Calculations on a neutral Se-site vacancy (V_Se) (site 1 of 2) in Pt3S2Se4 [C2/m] (27-atom cell) with GGA-PBE yield a density of states within about 0.4 eV of the Fermi level of 0.296 states/eV per atom.
With LDA, we obtain for LaBiScAlO6 [R3] an energy of mixing from Bi2ScAlO6 and La2ScAlO6 in the R3 structure of 8.873 meV/atom.